Simulation summary

Q: What does HSE06 on r²SCAN geometries give for an In atom (bonded to 5 O at 2.12 to 2.20 Å) in amorphous InGaZnO4 (a-InGaZnO4) (defect-free quenched configuration #3) (remark: such values missed their lab check, which had only other elements; a learned potential made the glass)?
A: The ¹¹⁵In nuclear quadrupole coupling constant (C_Q) is 230 MHz.